Computed values

[r2SCAN+rVV10] supported W_6 cluster on bare β-phase Si3N4(0001), minimum-energy surface-parallel geometry (remark: the surface is metastable, as it has a lower form; the flat form isn't level): shortest W-W distance within the cluster = 2.35 Å, shortest distance to a surface N atom = 1.88 Å, net Bader charge on the cluster = 3.34 e, net Hirshfeld spin moment on the cluster = 0.0 μB, adhesion energy against the free cluster frozen in this shape (positive if bound) = 20.25 eV
[r2SCAN+rVV10] W_4 on clean Si(100)-p(2×2) with buckled dimers, energetically best mounded or standing shape (remark: an atom lies within the surface): shortest W-W distance within the cluster = 2.39 Å, shortest distance to a surface Si atom = 2.43 Å, net Hirshfeld spin moment on the cluster = 0.0 μB, adhesion energy against the free cluster frozen in this shape (positive if bound) = 12.70 eV
[r2SCAN+rVV10] a 3-atom W cluster on Cu(100), lowest heaped or upright form: shortest W-W distance within the cluster = 2.33 Å, shortest distance to a surface Cu atom = 2.54 Å, net Bader charge on the cluster = 0.65 e, net Hirshfeld spin moment on the cluster = 0.5 μB, adhesion energy against the free cluster frozen in this shape (positive if bound) = 6.92 eV
[r2SCAN+rVV10] W_6 cluster on the clean wurtzite ZnO(10-10) surface, minimum-energy surface-parallel geometry (remark: the flat form isn't level): shortest W-W distance within the cluster = 2.30 Å, shortest distance to a surface O atom = 1.91 Å, net Bader charge on the cluster = 1.91 e, net Hirshfeld spin moment on the cluster = 2.0 μB, adhesion energy against the free cluster frozen in this shape (positive if bound) = 12.09 eV
[r2SCAN+rVV10] W_5 cluster on the clean ZrN(100) surface, energetically best mounded or standing shape (remark: the program warned about an electronic state): shortest W-W distance within the cluster = 2.54 Å, shortest distance to a surface N atom = 2.04 Å, net Bader charge on the cluster = -0.24 e, net Hirshfeld spin moment on the cluster = 2.5 μB, adhesion energy against the free cluster frozen in this shape (positive if bound) = 13.02 eV
[r2SCAN+rVV10] a 6-atom W cluster on hydroxylated α-Al2O3(0001), with 15.3 bridging OH per nm², lowest heaped or upright form: shortest W-W distance within the cluster = 2.35 Å, shortest distance to a surface O atom = 2.24 Å, net Bader charge on the cluster = 0.22 e, net Hirshfeld spin moment on the cluster = 1.7 μB, adhesion energy against the free cluster frozen in this shape (positive if bound) = 3.69 eV
[GGA-PBEsol] a 6-atom W cluster on θ-TaN(0001), with a full layer of NH in the places of the next N, lowest heaped or upright form (remark: an idealized termination): shortest W-W distance within the cluster = 2.33 Å, shortest distance to a surface N atom = 2.08 Å, net Bader charge on the cluster = 2.09 e, net Hirshfeld spin moment on the cluster = 0.0 μB, adhesion energy against the free cluster frozen in this shape (positive if bound) = 7.83 eV
[r2SCAN+rVV10] a 4-atom W cluster on Ta(110), lowest heaped or upright form: shortest W-W distance within the cluster = 2.36 Å, shortest distance to a surface Ta atom = 2.52 Å, net Bader charge on the cluster = -1.06 e, net Hirshfeld spin moment on the cluster = 0.0 μB, adhesion energy against the free cluster frozen in this shape (positive if bound) = 15.12 eV